Computed values

Compound & Case & Method & Remark & ⁶⁷Zn quadrupolar coupling constant C_Q [MHz] \\
\hline
amorphous InGaZnO4 with a low mass density of 5.53 g cm⁻³ & Zn atom (bonded to 4 O; 3.71 Å from the defect) at interstitial H (charge -1; as a hydroxyl; nearest metals Zn at 2.5 Å, Zn at 2.5 Å, Zn at 2.7 Å, Zn at 3.2 Å and Zn at 3.6 Å) & HSE06 on r²SCAN geometries & such values missed their lab check; a learned potential made the glass; it may ionize in a larger cell; metals trap two of the electrons, and in HSE06 such forms are almost never as stable as charge +1; includes a lasting rearrangement of the glass & 27.7 \\